NH4⁺-assisted cleavage by F⁻ of the Si–O bond in a Si(OH)3-OSi(OH)3 cluster representing SiO2 in water, 3 further explicit waters, etchant at 1 mol/L, its parts already together, associative path
functional: ωB97M-V/C-PCM//B3LYP-D4
remark: this method missed its lab check
Gibbs free energy of association of the separated reactants into the reactant complex at 25 °C: -3.6 kJ/mol
free energy of the Si–F bond-forming transition state TS1 relative to the isolated reactants at 25 °C: 32.6 kJ/mol
free energy ΔG of the reaction intermediate referenced to infinitely separated reactants (adduct, 25 °C): 5.4 kJ/mol
Gibbs free energy of TS2 (Si–O bond cleavage) relative to the separated reactants at 25 °C: 46.3 kJ/mol
ΔG of the product complex vs. separated reactants (25 °C): 19.0 kJ/mol

methylated amorphous SiO2 (a model of SiOCH), with 2.8 Si-CH3 and 1.4 OH per nm², reaction O-[C3H9Si]* + RuCpEt(CO)2 → O-Ru(C5H5)(CO)2* + [C3H9Si]Et (RuCpEt(CO)2 = dicarbonyl(cyclopentadienyl)(ethyl)ruthenium) at a full inhibitor layer of (dimethylamino)trimethylsilane (bound by SiMe3(NMe2) + H* → SiC3H9* + C2H7N; 0.7 per nm²), 1.45 nm² cell, gas at 10 Pa
functional: transition-state theory on r²SCAN+rVV10
remark: not checked against measurements; a higher saddle may lie on the way; a spectator ligand has slipped on or left its metal; one patch of a glass that a learned potential made; the slab may have a lower form; with estimated vibrations
log10 of the net rate per site in s⁻¹ at 150 °C, ignoring competing reactions: -37.8
log10 of the net rate per site in s⁻¹ at 250 °C, ignoring competing reactions: -30.9
log10 of the net rate per site in s⁻¹ at 350 °C, ignoring competing reactions: -26.2

S-doped GaN (P63mc, 1.39% of N sites substituted, 6.1×10²⁰ cm⁻³), periodic array of neutral dopants, at the undoped r2SCAN lattice, no spin-orbit coupling
functional: r²SCAN
remark: not checked against measurements
EF relative to the CB edge: 0.960 eV

gas-phase dissociation MgCl(NMe2)⁺ → MgCl⁺ + NMe2
functional: ωB97M-V//ωB97X-D3(BJ)
remark: not checked against measurements
energy change on dissociation at 0 K: 2.93 eV

amorphous In-Ga-Zn oxide (In:Ga:Zn = 1:1:4), Ga atom (neighbours O at 1.80, 1.82, 1.85 and 1.94 Å; nearest metal Zn at 2.67 Å; 3.08 Å from the defect) at an O vacancy (charge +2; the missing O was bonded to 2 Ga and 1 Zn; nearest metals Zn at 2.6 Å, Ga at 3.0 Å, Zn at 3.1 Å, Ga at 3.1 Å and In at 3.1 Å)
functional: LAK ΔSCF on r²SCAN geometries
remark: not checked against measurements; a learned potential made the glass; includes a lasting rearrangement of the glass; without the cell's charged background, about 0.2 eV higher per unit of positive charge
Ga 2p core-level shift (CLS) from the mean Ga binding energy in the pristine film: 0.14 eV

a-InGaZnO4 with 6.9 OH/nm², reaction O-H* + O-Ta(NMe2)4* → (O)2Ta(NMe2)3* + HNMe2 (later ligand exchange; following O-H* + Ta(NMe2)5 → O-Ta(NMe2)4* + HNMe2; the grafted Ta is bonded to two O of the surface), 1.16 nm² cell
functional: r²SCAN+rVV10
remark: this method missed its lab check on barriers; a higher saddle may lie on the way; one patch of a glass that a learned potential made
activation energy Ea: 0.96 eV
Ea,rev (from adsorbed products): 0.35 eV
overall kinetic barrier for reaction and desorption (largest cumulative climb between any state and a later one): 1.59 eV

Rh3Te2 (Cmcm), r2SCAN structure, axes a < c < b
functional: PBEsol
areal ballistic conductance for transport normal to the (111) plane: 0.566 ×10¹⁵ S/m²

cubic In2O3, substitutional F impurity at the O site (FO), charge +1, no free-carrier scattering
functional: PBEsol (partly with r²SCAN force constants) + T-matrix and Boltzmann transport
remark: the same calculation in r2SCAN missed its lab check on dopants that give free carriers; the defect's scattering is probably a little low; the change in the bonds probably reaches beyond the atoms calculated
κph (T = 300 K, n_def = 1 × 10¹⁷ cm⁻³): 12.8 W/m-K
κL at 300 K with 1 × 10¹⁸ defects/cm³: 12.8 W/m-K
phonon thermal conductivity at 300 K and a defect density of 1 × 10¹⁹ cm⁻³: 12.8 W/m-K
κ_latt(300 K) at a defect concentration of 1×10²⁰ cm⁻³: 12.4 W/m-K
lattice thermal conductivity at 300 K for a defect concentration of 1 × 10²¹ cm⁻³: 10.5 W/m-K

a Si dangling bond (backed by three C) near the interface of SiO2 on the polar faces of 4H-SiC, 0.8 Å into the 4H-SiC from interface 1, the Si face, (0001), of 4H-SiC against SiO2, total charge +1, reaction: Si-H → bare Si + H in a nearby bond
functional: HISS
remark: one path at one site in one model; a route with other bond changes is lower; an end point may not be fully relaxed; the same calculation in HSE06 missed its lab check
energy of the transition state relative to the neutral passivated site alone and a hole at the valence edge of 4H-SiC: 1.92 eV

Nb segregant at the coincidence interface between Mo(110) and β-Si3N4(0001), one solute atom per 1.05 nm², matched at 15:2 surface cells, rotated by 19.5°, Si3N4 strained by 3.6% and 1.5%
functional: RPBE
remark: not checked against measurements; an idealized interface, with no sites tried inside the Si3N4
minimum segregation energy over all sites, relative to a substitutional site in bulk Mo (negative if bound): -0.52 eV

zinc-blende InP (F-43m), interstitial Pd
functional: r²SCAN+rVV10 with HSE06 band edges
remark: a lower state may be missing
ZPL position for electron capture by a center of charge +1: 1.16 eV
Franck-Condon shift dFC for capture of an electron by a center of charge +1: 0.14 eV
mean phonon energy Eph for capture of an electron by the +1 charge state: 27 meV
lower bound on the Huang–Rhys factor S for electron capture in charge state +1: 5.2
classical barrier for nonradiative electron capture in the +1 charge state: 1.87 eV
emission linewidth at 300 K for electron capture by the +1 charge state: 0.21 eV

amorphous In-Zn oxide (In:Zn = 1:3), Zn atom (bonded to 4 O; 2.77 Å from the defect) at an O vacancy holding two H (charge 0; as two H on metals; the missing O was bonded to 2 In and 2 Zn; nearest metals Zn at 1.9 Å, Zn at 2.3 Å, In at 2.4 Å, In at 2.6 Å and Zn at 2.7 Å)
functional: r²SCAN
remark: such values missed their lab check; a learned potential made the glass; includes a lasting rearrangement of the glass
⁶⁷Zn NMR quadrupolar coupling parameter C_Q: 20.4 MHz
EFG asymmetry parameter η: 0.37

gaseous cyclo[CH2CH2CH2CH2CH2CH2CHCH], 10 Pa in 100 Pa of N2
functional: unimolecular rate theory on PBE0-D3(BJ)
remark: the same calculation in ωB97M-V missed its lab check on main-group rates; faster routes may be missing
lg(k/s⁻¹) at 100 °C, total for one-step unimolecular decomposition: -23.4
lg(k/s⁻¹) at 200 °C, total for one-step unimolecular decomposition: -15.7
lg(k/s⁻¹) at 300 °C, total for one-step unimolecular decomposition: -10.7
lg(k/s⁻¹) at 400 °C, total for one-step unimolecular decomposition: -7.1
temperature for a total one-step unimolecular decomposition rate of 0.01 s⁻¹: 615 °C

CHCCH(ads) → CHC(ads) + CH(ads) on RuAl(100) with Al termination
functional: optB88-vdW//rev-vdW-DF2
remark: the same calculation in rev-vdW-DF2 missed its lab check
ETS − EIS, with the adsorbed reactant as initial state: 1.55 eV

reaction cyclo[C(CH2CH3)(Si)CHCHCHCH]* → (EtCp)* + Si* on Ru/Si-terminated CsCl-type RuSi(110)
functional: r²SCAN+rVV10//rev-vdW-DF2
remark: not checked against measurements
ΔE of reaction with adsorbates at infinite separation: 0.19 eV

Cu(111) (clean surface), reaction Ru(EtCp)2 → Ru(EtCp)* + EtCp* (Ru(EtCp)2 = bis(ethylcyclopentadienyl)ruthenium) at a full inhibitor layer of acetic acid (bound by AcOH → C2H3O2* + ½ H2; 6.7 per nm²), less one molecule per cell,, 1.48 nm² cell
functional: optB88-vdW//r²SCAN+rVV10
remark: not checked against measurements; a product has no bond to the surface, and might desorb; the inhibitors move aside, over an unknown barrier
reaction energy before product desorption, relative to the separated reactants: 1.46 eV

CuAl2 (I4/mcm), substitutional W impurity at the Cu site (WCu)
functional: PBEsol + defect scattering theory
remark: not checked against measurements
Tr(Δρ0)/(3c) (c → 0): 17.7 μΩ cm per at.%

a-In–Ga–Zn–O with cation ratio In:Ga:Zn = 1:3:6, O atom (bonded to 1 Ga and 2 Zn; 1.71 Å from the defect) at interstitial H (charge +1; as a hydroxyl; nearest metals Zn at 2.4 Å, Ga at 2.4 Å, Ga at 2.5 Å, Ga at 2.5 Å and Zn at 2.6 Å)
functional: r²SCAN
remark: not checked against measurements; a learned potential made the glass; includes a lasting rearrangement of the glass; without the cell's charged background, about 0.2 eV higher per unit of positive charge; with the core hole its sign may differ
initial-state O 1s binding energy relative to the average for oxygen in the defect-free film: 0.44 eV
ΔEB(O 1s, initial state) with respect to the same site in the defect-free cell: 0.10 eV

loss of a C atom from COH* to the Co(0001) surface, leaving OH* + C*
functional: harmonic transition-state theory on r²SCAN+rVV10//rev-vdW-DF2
remark: the same calculation in rev-vdW-DF2 missed its lab check on barriers
lg(k_fwd/s⁻¹) at 200 °C: -4.7
lg(k_fwd/s⁻¹) at 300 °C: -1.8
lg(k_fwd/s⁻¹) at 400 °C: 0.3
log10 of the reverse rate constant in s⁻¹ at 300 °C, per site at unit coverages: -2.4

hydroxylated (-111) surface of monoclinic ZrO2, with 4.5 bridging OH groups per nm², reaction C4H9O2* + H2O → C4H10O2 + OH* at a full inhibitor layer of butanal (bound by butanal + H* → C4H9O*; 3.0 per nm²), 1.33 nm² cell, gas at 10 Pa
functional: transition-state theory on r²SCAN+rVV10
remark: this method missed its lab check on layers' densities and losses; a higher saddle may lie on the way
log10 of the net rate per site in s⁻¹ at 150 °C, ignoring competing reactions: -12.2
log10 of the net rate per site in s⁻¹ at 250 °C, ignoring competing reactions: -6.7
log10 of the net rate per site in s⁻¹ at 350 °C, ignoring competing reactions: -4.4
log10 of the net rate per site in s⁻¹ at 450 °C, ignoring competing reactions: -2.8

Mg_In with added H near the a-HfO2/a-In3GaZn2O8 interface, 3.2 Å into the amorphous In3GaZn2O8 from interface 1
functional: HISS
remark: one site in one model; not checked against measurements
binding energy with respect to atomic H (positive = exothermic binding), q = 0 → 0: 4.72 eV
binding energy Eb referenced to an isolated H atom, positive for a bound state, for the Fermi level at the valence band maximum of amorphous In3GaZn2O8: 5.24 eV
H binding energy with EF at midgap of a-In3GaZn2O8 (free-atom reference, positive = bound): 4.24 eV
binding energy with respect to atomic H (positive = exothermic binding) at EF = EC of amorphous In3GaZn2O8: 2.64 eV

gaseous Ru(PhEt)(tBu-dad), PhEt: ethylbenzene, tBu-dad: 1,4-di-tert-butyl-1,4-diazabutadiene
functional: PBE0-D3(BJ)
shortest Ru-C bond length (center to ligand): 2.196 Å
longest center-to-ligand Ru-C distance: 2.221 Å
Ru-N bond distance, center to ligand: 2.012 Å
intrinsic atomic orbital (IAO) charge of the central Ru atom: 0.59 e
q(Ru) of the central atom from Bader analysis: 0.82 e

gaseous GeCl3, name: trichlorogermyl radical
functional: binary-encounter-Bethe (BEB) theory on Hartree-Fock orbitals with an ωB97M-V threshold
remark: not checked against measurements
electron-impact total ionization cross section (TICS) at 10 eV: 0.0321 Å²
electron-impact total ionization cross section (TICS) at 12 eV: 0.219 Å²
electron-impact total ionization cross section (TICS) at 15 eV: 1.27 Å²
electron-impact total ionization cross section (TICS) at 20 eV: 4.30 Å²
electron-impact total ionization cross section (TICS) at 30 eV: 8.29 Å²
electron-impact total ionization cross section (TICS) at 50 eV: 11.4 Å²

gas-phase dissociative electron attachment e⁻ + AlMe(Me-amd) → Al(Me-amd) + CH3⁻, Me-amd: N,N'-dimethylacetamidinato
functional: r²SCAN-D4//ωB97X-D3(BJ)
remark: not checked against measurements
0 K thermochemical threshold energy: 2.29 eV